First-principles data

Cr1 Nb5 (space group #65), neutral vacant Cr site (Va_Cr), chromium-rich, 24 atoms/cell / DFT-HSE06 (remark: doubtful: it includes the strain energy of another functional's geometry) / E_form: 1.2 eV
Na3 Nb1 S2 Se2 (space group #42), neutral vacant Nb site (Va_Nb), relative to the pure elements, supercell of 32 atoms / r2SCAN+rVV10 (remark: doubtful: it includes the strain energy of another functional's geometry) / E_form: 4.9 eV
ordered Ge0.5Si0.5O2 (space group #113), neutral vacant Si site (Va_Si), relative to the pure elements, supercell of 24 atoms / DFT-PBEsol / E_form: 14.3 eV
Al2 Pd1 Pt1 Zr2 (space group #187), neutral vacant Zr site (Va_Zr), relative to the pure elements, supercell of 36 atoms / MS1 (remark: doubtful: it includes the strain energy of another functional's geometry) / E_form: 2.1 eV
Ga2 Hf5 N3 (space group #166), neutral vacant Hf site (Va_Hf) (site 1 of 3), relative to the pure elements, supercell of 40 atoms / MACE-MPA-0 (machine-learned potential) / E_form: 2.9 eV
Sb1 Sr4 Te3 (space group #221), neutral vacant Te site (Va_Te), relative to the pure elements, supercell of 32 atoms / WC / E_form: 2.1 eV
Ge3 Si5 Ti7 W1 (space group #6), neutral vacant Si site (Va_Si) (site 2 of 5), relative to the pure elements, supercell of 32 atoms / OFR2 (remark: doubtful: it includes the strain energy of another functional's geometry) / E_form: 1.8 eV
Si5C (space group P2/m), neutral C vacancy, 48-atom cell, Si-rich / DFT-PBEsol / E_form: 2.3 eV
Ir7 Ta1 (space group #225), neutral Ta-on-Ir antisite (Ta_Ir) (next to 12 Ir), tantalum-rich, 32 atoms/cell / DFT (LDA) (remark: doubtful: it includes the strain energy of another functional's geometry) / E_form: -3.0 eV
Ca2Pt4NiGe3 (space group P-4m2), neutral H interstitial, 30-atom cell, from the pure elements / DFT-HSE06 (remark: doubtful: it includes the strain energy of another functional's geometry) / E_form: 0.0 eV
Ti6TaAlC4 (space group P-6m2), neutral H interstitial, 48-atom cell, from the pure elements / SG4 (remark: doubtful: it includes the strain energy of another functional's geometry) / E_form: -0.8 eV
Pt1 Zn3 (space group #221), neutral interstitial O (O_i), platinum-rich, 32 atoms/cell / MACE-MPA-0 (machine-learned potential) / E_form: -1.9 eV
Ti4InGeC2 (space group P-6m2), neutral Ti vacancy (site 1 of 2), 32-atom cell, from the pure elements / DFT-r2SCAN / E_form: 4.7 eV
S1 Sb2 Te2 (space group #2), neutral S-on-Sb antisite (S_Sb) (next to 2 S and 4 Te), relative to the pure elements, supercell of 30 atoms / r2SCAN+D3(BJ) / E_form: 0.9 eV
Co1 Cu1 In2 (space group #191), neutral In-on-Co antisite (In_Co), relative to the pure elements, supercell of 36 atoms / DFT (LDA) (remark: doubtful: it includes the strain energy of another functional's geometry) / E_form: -0.1 eV
Ga4 Pt3 Y2 Zn1 (space group #115), neutral vacant Y site (Va_Y), relative to the pure elements, supercell of 30 atoms / DFT-HSE06 (remark: doubtful: it includes the strain energy of another functional's geometry) / E_form: 4.4 eV
ordered Sn0.3125Ge0.375Si0.3125 (space group #1), neutral vacant Sn site (Va_Sn) (site 1 of 5), relative to the pure elements, supercell of 32 atoms / DFT-PBEsol (remark: doubtful) / E_form: 2.1 eV
Co1 Si1 Y1 (space group #129), neutral Si-on-Co antisite (Si_Co), relative to the pure elements, supercell of 24 atoms / DFT-r2SCAN (remark: doubtful) / E_form: 0.7 eV
Al1 Mg1 Ni1 Ru1 (space group #216), neutral Mg-on-Ni antisite (Mg_Ni), relative to the pure elements, supercell of 32 atoms / MACE-MPA-0 (machine-learned potential) / E_form: 0.8 eV
Pb1 S4 Sn3 (space group #6), neutral vacant Sn site (Va_Sn) (site 1 of 3), relative to the pure elements, supercell of 32 atoms / rVV10 / E_form: 2.2 eV
As1 S2 Sc3 (space group #71), neutral As interstitial (As_i), relative to the pure elements, supercell of 30 atoms / DFT-r2SCAN / E_form: 3.9 eV
Ga4 Pd1 Sc5 (space group #123), neutral vacant Ga site (Va_Ga) (8-fold site), relative to the pure elements, supercell of 40 atoms / SOGGA (remark: doubtful: it includes the strain energy of another functional's geometry) / E_form: 1.6 eV
As1 H1 Sr1 (space group #160), neutral vacant As site (Va_As), relative to the pure elements, supercell of 36 atoms / MACE-MPA-0+D3(BJ) (machine-learned potential) / E_form: 1.4 eV
Al4 Ge1 O10 Ti1 (space group #38), neutral vacant Al site (Va_Al) (site 2 of 2), relative to the pure elements, supercell of 48 atoms / DFT-PBEsol / E_form: 12.5 eV
B1 Co1 La1 Rh2 (space group #123), neutral vacant Rh site (Va_Rh), relative to the pure elements, supercell of 30 atoms / DFT-r2SCAN (remark: doubtful: it includes the strain energy of another functional's geometry) / E_form: 0.9 eV
N1 S1 Sc2 (space group #194), neutral N-on-S antisite (N_S), relative to the pure elements, supercell of 32 atoms / DFT-PBEsol / E_form: 1.6 eV
Hf1 Nb2 S8 Sn1 (space group #10), neutral vacant Nb site (Va_Nb) (site 1 of 2), relative to the pure elements, supercell of 24 atoms / r2SCAN+D3(BJ)-ATM (remark: doubtful: the cell, or its vacuum, may be too small for this result) / E_form: 4.8 eV
Al6 Pd5 (space group #12), neutral vacant Pd site (Va_Pd) (site 1 of 3), aluminum-rich, 33 atoms/cell / DFT-PBEsol / E_form: 0.5 eV
Ga1 In5 N6 (space group #3), neutral interstitial H (H_i), relative to the pure elements, supercell of 24 atoms / DFT-PBEsol (remark: doubtful: it relaxed to a cell whose proportions differ from the given one's by over 8%) / E_form: 0.8 eV
Y6ScAlN8 (space group P2/m), neutral Sc interstitial, 32-atom cell, from the pure elements / AM05 (remark: doubtful: it includes the strain energy of another functional's geometry) / E_form: -0.1 eV
SnGe2Si9 (space group Cm), neutral F interstitial, 36-atom cell, from the pure elements / SevenNet-l3i5 (machine-learned potential) / E_form: -1.6 eV
Sc5Si2Te (space group Fmmm), neutral Te-on-Sc antisite (9-fold site), 32-atom cell, from the pure elements / DFT-HSE06 (remark: doubtful: it includes the strain energy of another functional's geometry) / E_form: 0.4 eV